Calculated properties

We ran r²SCAN on CrCo3As4 [Pm] and found that its largest sphere-integrated spin magnetisation is 2.62 μB.
We ran r2SCAN+rVV10 on Cs2Pu3Se6 [C2/m] and found that its largest sphere-integrated spin magnetisation is 4.62 μB.
In the lab, V2O3 (monoclinic, C2/c) shows an ordered moment of 1.2 μB (for V, low-temperature insulating phase). When vanadium trioxide [P-1] is calculated with r2SCAN+U, the largest sphere-integrated spin magnetisation is 1.51 μB.
When MnPtTeO6 [P-31c] is calculated with r2SCAN+U, the largest sphere-integrated spin magnetisation is 4.30 μB, the splitting between spin-up and spin-down bands averaged over the top 1 eV of filled states is 0.022 eV, the average spin splitting within 1 eV above the conduction band minimum is 0.016 eV and the altermagnetic stabilisation energy, min E_other − min EAM is 0.8 meV per magnetic atom.
We ran r²SCAN on MnPt7Ge2Bi2 [I4/mmm] and found that its largest sphere-integrated spin magnetisation is 4.05 μB.
When Rb4NaNp3O12 [I4/mmm] is calculated with r2SCAN+U, the largest sphere-integrated spin magnetisation is 0.91 μB, the splitting between spin-up and spin-down bands averaged over the top 1 eV of filled states is 0.022 eV, the average spin splitting within 1 eV above the conduction band minimum is 0.016 eV and the altermagnetic stabilisation energy, min E_other − min EAM is 0.1 meV per magnetic atom.
When YCoBC [P4/nmm] is calculated with r²SCAN, the largest sphere-integrated spin magnetisation is 1.27 μB.
We ran r²SCAN on ZrCoAs [Pnma] and found that its largest sphere-integrated spin magnetisation is 0.47 μB, its splitting between spin-up and spin-down bands averaged over the top 1 eV of filled states is 0.035 eV, its average spin splitting within 1 eV above the conduction band minimum is 0.056 eV, its maximum current spin polarization is 17 % and its altermagnetic stabilisation energy, min E_other − min EAM is -2.2 meV per magnetic atom.
When FeNiAs [Pm] is calculated with r²SCAN, the largest sphere-integrated spin magnetisation is 2.89 μB.
We ran r2SCAN+U on A-site-ordered perovskite GdCu3Fe4O12 and found that its largest sphere-integrated spin magnetisation is 6.93 μB.
When V2CoPt [P4/mmm] is calculated with r²SCAN, the largest sphere-integrated spin magnetisation is 1.34 μB.
When Gd5Ga3 [P4/ncc] is calculated with r²SCAN, the largest sphere-integrated spin magnetisation is 7.33 μB, the splitting between spin-up and spin-down bands averaged over the top 1 eV of filled states is 0.017 eV, the average spin splitting within 1 eV above the conduction band minimum is 0.019 eV, the maximum current spin polarization is 0.0 % and the altermagnetic stabilisation energy, min E_other − min EAM is 7.1 meV per magnetic atom.